First-principles data

compound, symmetry, system, theory, remark, result
TiZnGa intermetallic, "P63/mmc, hexagonal", "Cd incorporated on the Zn sublattice, 25% Cd doping", SCAN+rVV10, "doubtful: the average over energy may be far from the value at the Fermi level itself, and can even change the other way", DOS near EF (about ±0.4 eV) 0.424 states/eV per atom
A15 Nb3Si, -, "Mg incorporated on the Nb sublattice, 1/24 substitution", HISS, -, DOS near EF (about ±0.4 eV) 0.640 states/eV per atom
Mg2Ta2Ir3 intermetallic, "R-3m, rhombohedral", "Pt incorporated on the Ir sublattice (11-fold site), 1/12 substitution", HISS, -, DOS near EF (about ±0.4 eV) 0.239 states/eV per atom
PtZn7 intermetallic, "Fm-3m, cubic", "neutral interstitial C, 32-atom simulation cell", HSE12s, -, DOS near EF (about ±0.4 eV) 0.234 states/eV per atom
TiInSn intermetallic, "P21/m, monoclinic", -, DFT-PBEsol, -, DOS near EF (about ±0.4 eV) 0.598 states/eV per atom
indium tin bismuth antimonide In4Sn4BiSb3, "P3m1, trigonal", -, SOGGA11, -, DOS near EF (about ±0.4 eV) 0.427 states/eV per atom
rock-salt TiC, Fm-3m, "Pd substituting for Ti, 1 in 16", DFT (r2SCAN), -, DOS near EF (about ±0.4 eV) 0.144 states/eV per atom
Ti2CrCo, P4/mmm, "neutral Co vacancy, 32-atom cell", DFT-PBEsol, -, DOS near EF (about ±0.4 eV) 1.037 states/eV per atom; spin polarisation of the electronic states near the Fermi level -0.13 %; net magnetic moment of the simulation cell (spin only) 0.116 μB; highest spin magnetic moment among all atomic sites 0.079 μB
CrAl intermetallic, "P4/nmm, tetragonal", "neutral Cr-site vacancy, 32-atom simulation cell", DFT-PBEsol, -, DOS near EF (about ±0.4 eV) 0.593 states/eV per atom; spin polarisation of the electronic states near the Fermi level 1.04 %; net magnetic moment of the simulation cell (spin only) 0.659 μB; highest spin magnetic moment among all atomic sites 0.304 μB
zirconium titanium telluride ZrTiTe4, "P2/m, monoclinic", "neutral antisite Zr on the Ti sublattice, 24-atom simulation cell", optB88-vdW, -, DOS near EF (about ±0.4 eV) 0.442 states/eV per atom
calcium rhodium arsenide CaRh6As4, "P-6m2, hexagonal", "neutral As-site vacancy (6-fold site), 33-atom simulation cell", HSEsol, -, DOS near EF (about ±0.4 eV) 0.322 states/eV per atom
C1 Cr1 N4 Ti4, "R3m, rhombohedral", -, r2SCAN+rVV10, -, DOS near EF (about ±0.4 eV) 0.322 states/eV per atom; spin polarisation of the electronic states near the Fermi level -2.63 %; highest spin magnetic moment among all atomic sites 2.448 μB
Sc2Zr3Zn2, R3m, "neutral Zn vacancy (next to 4 Sc, 3 Zn and 4 Zr), 28-atom cell", hybrid DFT (HSE06), -, DOS near EF (about ±0.4 eV) 0.551 states/eV per atom
ferrite (iron), -, "substitutional Pd atom, 12.5% Pd doping", r2SCAN+SOC, -, DOS near EF (about ±0.4 eV) 0.628 states/eV per atom; net magnetic moment of the simulation cell (spin only) 19.77 μB; highest spin magnetic moment among all atomic sites 2.907 μB; largest single-atom μ_orb (magnitude) 0.049 μB
calcium palladium aluminum silicide CaPdAlSi2, "I-4m2, tetragonal", "As incorporated on the Si sublattice, 1/18 substitution", r2SCAN+SOC, -, DOS near EF (about ±0.4 eV) 0.205 states/eV per atom
CoAuIn3 intermetallic, "P3m1, trigonal", "neutral Au interstitial, 30-atom simulation cell", DFT-PBEsol, "doubtful: the average over energy may be far from the value at the Fermi level itself, and can even change the other way", DOS near EF (about ±0.4 eV) 0.419 states/eV per atom
cesium ytterbium cobalt sulfide CsYbCoS3, "Cmcm, orthorhombic", -, EV93, 4f moments left out, DOS near EF (about ±0.4 eV) 0.573 states/eV per atom; spin polarisation of the electronic states near the Fermi level -5.12 %; highest spin magnetic moment among all atomic sites 0.877 μB
Zr2AuAl2 intermetallic, "P4/mbm, tetragonal", "Pd incorporated on the Au sublattice, 1/8 substitution", hybrid DFT (HSE06), -, DOS near EF (about ±0.4 eV) 0.298 states/eV per atom
Hf5 S2 Se6 Te2, "P3m1, trigonal", "P incorporated on the Te sublattice (site 1 of 2), 1/6 substitution", MS-PBEl, -, DOS near EF (about ±0.4 eV) 0.143 states/eV per atom
Fe4Co2PtNi intermetallic, "P4/mmm, tetragonal", "Ga incorporated on the Pt sublattice, 1/4 substitution", DFT-PBEsol, -, DOS near EF (about ±0.4 eV) 1.115 states/eV per atom; spin polarisation of the electronic states near the Fermi level -23.11 %; net magnetic moment of the simulation cell (spin only) 55.63 μB; highest spin magnetic moment among all atomic sites 2.600 μB
Ti6CoGa2, P-62m, "neutral Ti vacancy (13-fold site), 27-atom cell", DFT-PBEsol, -, DOS near EF (about ±0.4 eV) 1.116 states/eV per atom
iron palladium nickel nitride FePdNi2N, "P4/mmm, tetragonal", "Al incorporated on the Fe sublattice, 1/6 substitution", DFT-PBEsol, -, DOS near EF (about ±0.4 eV) 0.920 states/eV per atom; spin polarisation of the electronic states near the Fermi level -43.10 %; net magnetic moment of the simulation cell (spin only) 19.26 μB; highest spin magnetic moment among all atomic sites 2.597 μB
CuGaAl, P4/nmm, "neutral Ga vacancy, 24-atom cell", hybrid DFT (HSE06), -, DOS near EF (about ±0.4 eV) 0.291 states/eV per atom
HfZrSn intermetallic, "Pnma, orthorhombic", -, OFR2, -, DOS near EF (about ±0.4 eV) 0.810 states/eV per atom